[r²SCAN+U] RbNaNpCl6 [P-31c, #163]: absolute value of the spin moment μS at the Np site (SOC included) = 2.73 Bohr magnetons, net spin moment μS from a spin-orbit calculation = 2.87 μB per formula unit
[r²SCAN] Sr2CmOsO6 [P21/c, #14]: Cm-site μ_spin magnitude (incl. SO coupling) = 6.03 Bohr magnetons, absolute value of the spin moment μS at the Os site (SOC included) = 1.30 Bohr magnetons, net spin moment μS from a spin-orbit calculation = 3.93 μB per formula unit
[r²SCAN] ScWMn [Imma, #74]: absolute value of the spin moment μS at the Sc site (SOC included) = 0.18 Bohr magnetons, absolute value of the spin moment μS at the Mn site (SOC included) = 2.58 Bohr magnetons
[r²SCAN+rVV10] Sr3Ce2ThBi6 [C2/m, #12]: absolute value of the spin moment μS at the Ce site (SOC included) = 0.80 Bohr magnetons
[r²SCAN] Rb3LiHg2F9 [P-3m1]: absolute value of the spin moment μS at the Hg site (SOC included) = 0.17 Bohr magnetons, net spin moment μS from a spin-orbit calculation = 0.97 μB per formula unit
[r²SCAN] Sr2AgPuO6 [C2/m, #12]: absolute value of the spin moment μS at the Pu site (SOC included) = 1.12 Bohr magnetons
[r²SCAN+U] AgCuPtO4 [Imma, #74]: absolute value of the spin moment μS at the Ag site (SOC included) = 0.15 Bohr magnetons, absolute value of the spin moment μS at the Cu site (SOC included) = 0.55 Bohr magnetons
[r²SCAN+U] RaCoO3 [P63/mmc, #194]: absolute value of the spin moment μS at the Co site (SOC included) = 0.98 Bohr magnetons
[r²SCAN+U] Rb2Np3HfO12 [R-3m, #166]: absolute value of the spin moment μS at the Np site (SOC included) = 0.95 Bohr magnetons
[r²SCAN+U+rVV10] Tl2MgMnCl6 [P21/c, #14]: absolute value of the spin moment μS at the Mn site (SOC included) = 4.48 Bohr magnetons
[r²SCAN+rVV10] C24H16HgMn2N4S6Sb2 [P-1, #2]: absolute value of the spin moment μS at the Mn site (SOC included) = 4.14 Bohr magnetons
[r²SCAN] PbCuAs2O7 [P21/c]: absolute value of the spin moment μS at the Cu site (SOC included) = 0.70 Bohr magnetons
[r²SCAN] Sr2RhPuO6 [P21/c, #14]: absolute value of the spin moment μS at the Pu site (SOC included) = 2.63 Bohr magnetons, net spin moment μS from a spin-orbit calculation = 2.86 μB per formula unit
[r²SCAN] Ti6VSn [Amm2, #38]: absolute value of the spin moment μS at the V site (SOC included) = 2.29 Bohr magnetons, net spin moment μS from a spin-orbit calculation = 1.17 μB per formula unit
[r²SCAN] Fe5Ni5Ir2 [C2/m, #12]: absolute value of the spin moment μS at the Ir site (SOC included) = 0.56 Bohr magnetons, net spin moment μS from a spin-orbit calculation = 19.86 μB per formula unit
[r²SCAN+U] PbNiUO6 [P312, #149]: absolute value of the spin moment μS at the Ni site (SOC included) = 1.67 Bohr magnetons